DFT results

Task: estimate the r2SCAN+rVV10 result for the (001) surface of LuRu2Si2 (I4/mmm).
Answer: workfunction 2.78 eV

Q: What does r2SCAN+rVV10, averaged at 300 K give for InAsO4 (Cmcm)?
A: The avg. m_h* is 1.91 mₑ.